PdSiSe3 (space group C2/m), at a temperature of 300 K / r2SCAN+rVV10 / heat-carrier mean free path (median): 41 nm / median vg of heat-carrying phonons: 2.1 km/s / median lifetime of heat-carrying phonons: 18 ps